Formula  System  Theory  Remark  Result
a 2-atom Ni cluster on Si(111), with one H on each top Si atom  lowest form found, including any reaction with the surface  PBEsol  the same calculation in r2SCAN+rVV10 missed its lab check; an atom lies within the surface; the lowest form lies wholly beneath the top layer; includes the cost of raising sunken adatoms to the surface; it reacts with the surface, and a lower structure may well be missing  binding energy per atom relative to isolated adatoms (positive = bound) 0.07 eV
a 4-atom Mn cluster on bare MgO(100)  lowest form found, unreacted with the surface  rev-vdW-DF2  the same calculation in r2SCAN+rVV10 missed its lab check  binding energy per atom relative to isolated adatoms (positive = bound) 0.86 eV; reaction energy for cluster(N) → cluster(N−1) + isolated adatom, all adsorbed 1.66 eV; per-atom atomisation energy of the adsorbed cluster into gas-phase atoms, leaving the clean slab 1.72 eV; energy to split into supported clusters of 2 and 2 atoms 2.28 eV
Pd_4/RuAl(110) (clean surface)  most stable configuration found, no reaction with the surface  PBEsol  the same calculation in r2SCAN+rVV10 missed its lab check  binding energy per atom relative to isolated adatoms (positive = bound) 0.15 eV; reaction energy for cluster(N) → cluster(N−1) + isolated adatom, all adsorbed 0.24 eV; per-atom energy with the bulk metal as zero 0.00 eV; per-atom atomisation energy of the adsorbed cluster into gas-phase atoms, leaving the clean slab 4.45 eV; energy to split into supported clusters of 2 and 2 atoms 0.44 eV
Ni 4-atom cluster supported on TiN(111) with a complete F layer occupying the next layer of N sites  most stable configuration found, no reaction with the surface  r2SCAN+rVV10  this method missed its lab check; rests on an intact structure that is metastable against reacting with the surface; an idealized termination  binding energy per atom relative to isolated adatoms (positive = bound) 1.05 eV; reaction energy for cluster(N) → cluster(N−1) + isolated adatom, all adsorbed 2.20 eV; per-atom energy with the bulk metal as zero 2.57 eV; per-atom atomisation energy of the adsorbed cluster into gas-phase atoms, leaving the clean slab 2.28 eV; energy to split into supported clusters of 2 and 2 atoms 3.46 eV
Mn_2/GaN(10-10) (clean surface)  most stable configuration found, no reaction with the surface  r2SCAN+rVV10  this method missed its lab check; the intact adatom is only metastable  binding energy per atom relative to isolated adatoms (positive = bound) 0.08 eV; reaction energy for cluster(N) → cluster(N−1) + isolated adatom, all adsorbed 0.16 eV
adsorbed Fe6 cluster on otherwise adsorbate-free wurtzite ZnO(10-10)  most stable configuration found, no reaction with the surface  HSE06+D3(BJ)//r2SCAN+rVV10  the same calculation in r2SCAN+rVV10 missed its lab check; a larger cell may hold a lower, longer shape; rests on an intact structure that is metastable against reacting with the surface; the program warned about an electronic state; the flat form isn't level  binding energy per atom relative to isolated adatoms (positive = bound) 0.28 eV; per-atom atomisation energy of the adsorbed cluster into gas-phase atoms, leaving the clean slab 2.54 eV; energy to split into supported clusters of 4 and 2 atoms 0.65 eV
In_3 on clean β-Mo2N(001)  most stable configuration found, no reaction with the surface  RPBE  the same calculation in r2SCAN+rVV10 missed its lab check  binding energy per atom relative to isolated adatoms (positive = bound) 0.09 eV; reaction energy for cluster(N) → cluster(N−1) + isolated adatom, all adsorbed 0.29 eV; per-atom atomisation energy of the adsorbed cluster into gas-phase atoms, leaving the clean slab 2.28 eV
Zn_4/1T-PtSe2 (monolayer)  most stable configuration found, no reaction with the surface  r2SCAN+rVV10  this method missed its lab check; the flat form isn't level  binding energy per atom relative to isolated adatoms (positive = bound) 0.30 eV; reaction energy for cluster(N) → cluster(N−1) + isolated adatom, all adsorbed 0.51 eV; per-atom energy with the bulk metal as zero 1.05 eV; per-atom atomisation energy of the adsorbed cluster into gas-phase atoms, leaving the clean slab 0.64 eV; energy to split into supported clusters of 2 and 2 atoms 0.67 eV
supported 4-atom W cluster on adsorbate-free C54-TiSi2(001)  most stable configuration found, no reaction with the surface  r2SCAN+rVV10  this method missed its lab check; rests on an intact structure that is metastable against reacting with the surface; the thin slab distorts; the surface is metastable, as it has a lower form  binding energy per atom relative to isolated adatoms (positive = bound) 1.38 eV; reaction energy for cluster(N) → cluster(N−1) + isolated adatom, all adsorbed 2.31 eV; per-atom energy with the bulk metal as zero 1.89 eV; per-atom atomisation energy of the adsorbed cluster into gas-phase atoms, leaving the clean slab 6.46 eV; energy to split into supported clusters of 2 and 2 atoms 2.83 eV
Nb_5 on graphene  most stable configuration found, no reaction with the surface  r2SCAN+rVV10  this method missed its lab check  binding energy per atom relative to isolated adatoms (positive = bound) 2.74 eV; reaction energy for cluster(N) → cluster(N−1) + isolated adatom, all adsorbed 3.92 eV; per-atom energy with the bulk metal as zero 2.72 eV; per-atom atomisation energy of the adsorbed cluster into gas-phase atoms, leaving the clean slab 4.04 eV; energy to split into supported clusters of 3 and 2 atoms 4.69 eV
adsorbed Fe cluster of size n = 2 on Rh(111)  most stable configuration found, no reaction with the surface  PBEsol  the same calculation in r2SCAN+rVV10 missed its lab check  binding energy per atom relative to isolated adatoms (positive = bound) 0.07 eV; reaction energy for cluster(N) → cluster(N−1) + isolated adatom, all adsorbed 0.13 eV; per-atom energy with the bulk metal as zero 0.90 eV; per-atom atomisation energy of the adsorbed cluster into gas-phase atoms, leaving the clean slab 4.76 eV
2-atom titanium nucleus on the surface of monolayer MoS2  most stable configuration found, no reaction with the surface  rev-vdW-DF2  the same calculation in r2SCAN+rVV10 missed its lab check; the intact adatom is only metastable; rests on an intact structure that is metastable against reacting with the surface  binding energy per atom relative to isolated adatoms (positive = bound) 0.53 eV; reaction energy for cluster(N) → cluster(N−1) + isolated adatom, all adsorbed 1.05 eV
adsorbed Pd cluster of size n = 3 on Ir(111)  most stable configuration found, no reaction with the surface  RPBE  the same calculation in r2SCAN+rVV10 missed its lab check  binding energy per atom relative to isolated adatoms (positive = bound) 0.10 eV; reaction energy for cluster(N) → cluster(N−1) + isolated adatom, all adsorbed 0.21 eV; per-atom atomisation energy of the adsorbed cluster into gas-phase atoms, leaving the clean slab 3.04 eV
a 4-atom Mg cluster on bare AlN(10-10)  lowest form found, unreacted with the surface  PBEsol  the same calculation in r2SCAN+rVV10 missed its lab check; a much lower form may have been missed; the flat form isn't level  binding energy per atom relative to isolated adatoms (positive = bound) 0.20 eV; reaction energy for cluster(N) → cluster(N−1) + isolated adatom, all adsorbed 0.72 eV; per-atom energy with the bulk metal as zero 0.08 eV; per-atom atomisation energy of the adsorbed cluster into gas-phase atoms, leaving the clean slab 1.63 eV; energy to split into supported clusters of 2 and 2 atoms 0.79 eV
a 3-atom Mn cluster on monolayer 1T-SnS2  lowest form found, including any reaction with the surface  rev-vdW-DF2  the same calculation in r2SCAN+rVV10 missed its lab check; it reacts with the surface, and a lower structure may well be missing  binding energy per atom relative to isolated adatoms (positive = bound) 0.30 eV; per-atom atomisation energy of the adsorbed cluster into gas-phase atoms, leaving the clean slab 3.84 eV
4-atom palladium nucleus on the surface of monolayer MoTe2  most stable configuration found, no reaction with the surface  PBEsol  the same calculation in r2SCAN+rVV10 missed its lab check; rests on an intact structure that is metastable against reacting with the surface  binding energy per atom relative to isolated adatoms (positive = bound) 0.16 eV; reaction energy for cluster(N) → cluster(N−1) + isolated adatom, all adsorbed 0.25 eV; per-atom energy with the bulk metal as zero 1.33 eV; per-atom atomisation energy of the adsorbed cluster into gas-phase atoms, leaving the clean slab 3.12 eV; energy to split into supported clusters of 2 and 2 atoms 1.03 eV
Sn_4 on clean β-Si3N4(0001)  most stable configuration found, no reaction with the surface  PBEsol  the same calculation in r2SCAN+rVV10 missed its lab check; the surface is metastable, as it has a lower form  binding energy per atom relative to isolated adatoms (positive = bound) 0.37 eV; reaction energy for cluster(N) → cluster(N−1) + isolated adatom, all adsorbed 0.33 eV; energy to split into supported clusters of 2 and 2 atoms 0.58 eV
6-atom Ti nanocluster on bare Si-Co-Si-terminated CoSi2(111)  most stable configuration found, no reaction with the surface  r2SCAN+rVV10  this method missed its lab check; a much lower form may have been missed; a larger cell may hold a lower, longer shape; rests on an intact structure that is metastable against reacting with the surface; the flat form may be barely stable, or a saddle; the heaped form may be barely stable, or a saddle; the flat form isn't level  binding energy per atom relative to isolated adatoms (positive = bound) -1.26 eV; reaction energy for cluster(N) → cluster(N−1) + isolated adatom, all adsorbed -1.02 eV; per-atom energy with the bulk metal as zero -0.34 eV; per-atom atomisation energy of the adsorbed cluster into gas-phase atoms, leaving the clean slab 5.21 eV; energy to split into supported clusters of 4 and 2 atoms -1.36 eV
adsorbed Mg cluster of size n = 2 on Cu(100)  most stable configuration found, no reaction with the surface  r2SCAN+rVV10  this method missed its lab check  binding energy per atom relative to isolated adatoms (positive = bound) 0.06 eV; reaction energy for cluster(N) → cluster(N−1) + isolated adatom, all adsorbed 0.13 eV; per-atom energy with the bulk metal as zero -0.29 eV; per-atom atomisation energy of the adsorbed cluster into gas-phase atoms, leaving the clean slab 2.11 eV
Mn_5 adsorbed on the (2×2) O(hcp)/Ru(0001) surface at 0.25 ML O coverage  most stable configuration found, no reaction with the surface  r2SCAN+rVV10  this method missed its lab check; a larger cell may hold a lower, longer shape; rests on an intact structure that is metastable against reacting with the surface; the slab's magnetism may be an artefact  binding energy per atom relative to isolated adatoms (positive = bound) 0.20 eV; reaction energy for cluster(N) → cluster(N−1) + isolated adatom, all adsorbed 0.14 eV; per-atom atomisation energy of the adsorbed cluster into gas-phase atoms, leaving the clean slab 3.43 eV; energy to split into supported clusters of 3 and 2 atoms -0.03 eV
a 6-atom Al cluster on bare RuO2(110)  lowest form found, unreacted with the surface  PBEsol  the same calculation in r2SCAN+rVV10 missed its lab check; a larger cell may hold a lower, longer shape; rests on an intact structure that is metastable against reacting with the surface; the slab's magnetism may be an artefact  binding energy per atom relative to isolated adatoms (positive = bound) 0.27 eV; reaction energy for cluster(N) → cluster(N−1) + isolated adatom, all adsorbed 0.56 eV; per-atom energy with the bulk metal as zero -1.02 eV; per-atom atomisation energy of the adsorbed cluster into gas-phase atoms, leaving the clean slab 4.83 eV; energy to split into supported clusters of 4 and 2 atoms -0.56 eV; energy to split into supported clusters of 3 and 3 atoms 0.22 eV
a 4-atom Sb cluster on bare TaC(100)  lowest form found, unreacted with the surface  RPBE  the same calculation in r2SCAN+rVV10 missed its lab check  binding energy per atom relative to isolated adatoms (positive = bound) -0.15 eV; reaction energy for cluster(N) → cluster(N−1) + isolated adatom, all adsorbed 0.17 eV; per-atom atomisation energy of the adsorbed cluster into gas-phase atoms, leaving the clean slab 2.47 eV; energy to split into supported clusters of 2 and 2 atoms 0.98 eV
adsorbed Re cluster of size n = 6 on Pt(111)  most stable configuration found, no reaction with the surface  RPBE  the same calculation in r2SCAN+rVV10 missed its lab check  binding energy per atom relative to isolated adatoms (positive = bound) 1.12 eV; reaction energy for cluster(N) → cluster(N−1) + isolated adatom, all adsorbed 1.21 eV; per-atom energy with the bulk metal as zero 1.41 eV; per-atom atomisation energy of the adsorbed cluster into gas-phase atoms, leaving the clean slab 5.64 eV; energy to split into supported clusters of 4 and 2 atoms 2.09 eV; energy to split into supported clusters of 3 and 3 atoms 2.24 eV
adsorbed Mn cluster of size n = 3 on Ta(110)  most stable configuration found, no reaction with the surface  RPBE  the same calculation in r2SCAN+rVV10 missed its lab check  binding energy per atom relative to isolated adatoms (positive = bound) 0.08 eV; reaction energy for cluster(N) → cluster(N−1) + isolated adatom, all adsorbed 0.19 eV; per-atom atomisation energy of the adsorbed cluster into gas-phase atoms, leaving the clean slab 3.09 eV
a 3-atom Fe cluster on bare ZrN(100)  lowest form found, unreacted with the surface  RPBE  the same calculation in r2SCAN+rVV10 missed its lab check; its magnetic state differs between methods  binding energy per atom relative to isolated adatoms (positive = bound) 0.41 eV; reaction energy for cluster(N) → cluster(N−1) + isolated adatom, all adsorbed 0.56 eV; per-atom energy with the bulk metal as zero 1.51 eV; per-atom atomisation energy of the adsorbed cluster into gas-phase atoms, leaving the clean slab 2.76 eV
a 3-atom W cluster on 4H-SiC(0001), with one H on each top Si atom  lowest form found, including any reaction with the surface  PBEsol  the same calculation in r2SCAN+rVV10 missed its lab check; it reacts with the surface, and a lower structure may well be missing  binding energy per atom relative to isolated adatoms (positive = bound) 1.75 eV
Pd cluster with 5 atoms on θ-TaN(0001), the next N sites being fully occupied by NH  most stable configuration found, no reaction with the surface  r2SCAN+rVV10  this method missed its lab check; the program warned about an electronic state; the slab's magnetism may be an artefact; an idealized termination  binding energy per atom relative to isolated adatoms (positive = bound) 1.10 eV; reaction energy for cluster(N) → cluster(N−1) + isolated adatom, all adsorbed 1.49 eV; per-atom atomisation energy of the adsorbed cluster into gas-phase atoms, leaving the clean slab 2.47 eV
Pd_n (n = 5) on O-precovered W(110) (½ ML O in threefold hollows, 2×1 periodicity)  most stable configuration found, no reaction with the surface  r2SCAN+rVV10  this method missed its lab check; a larger cell may hold a lower, longer shape; rests on an intact structure that is metastable against reacting with the surface; the flat form isn't level  binding energy per atom relative to isolated adatoms (positive = bound) -0.27 eV; reaction energy for cluster(N) → cluster(N−1) + isolated adatom, all adsorbed -0.27 eV; per-atom atomisation energy of the adsorbed cluster into gas-phase atoms, leaving the clean slab 3.95 eV; energy to split into supported clusters of 3 and 2 atoms -1.89 eV
iridium cluster (3 atoms) on α-phase Al2O3(0001) (fluorinated, 15.3 μ-F per nm²)  most stable configuration found, no reaction with the surface  PBEsol  the same calculation in r2SCAN+rVV10 missed its lab check  binding energy per atom relative to isolated adatoms (positive = bound) 3.38 eV; reaction energy for cluster(N) → cluster(N−1) + isolated adatom, all adsorbed 4.67 eV; per-atom energy with the bulk metal as zero 4.94 eV; per-atom atomisation energy of the adsorbed cluster into gas-phase atoms, leaving the clean slab 3.43 eV
a 2-atom Ti cluster on Mo(110), with half a layer of O in threefold hollows (2×1)  lowest form found, including any reaction with the surface  RPBE  the same calculation in r2SCAN+rVV10 missed its lab check; it reacts with the surface, and a lower structure may well be missing  binding energy per atom relative to isolated adatoms (positive = bound) 0.91 eV; per-atom energy with the bulk metal as zero -1.11 eV; per-atom atomisation energy of the adsorbed cluster into gas-phase atoms, leaving the clean slab 5.92 eV
6-atom zinc nucleus on the surface of monolayer WS2  most stable configuration found, no reaction with the surface  r2SCAN+rVV10  this method missed its lab check; a larger cell may hold a lower, longer shape  binding energy per atom relative to isolated adatoms (positive = bound) 0.42 eV; reaction energy for cluster(N) → cluster(N−1) + isolated adatom, all adsorbed 0.80 eV; per-atom energy with the bulk metal as zero 1.10 eV; per-atom atomisation energy of the adsorbed cluster into gas-phase atoms, leaving the clean slab 0.58 eV; energy to split into supported clusters of 4 and 2 atoms 0.99 eV; energy to split into supported clusters of 3 and 3 atoms 0.94 eV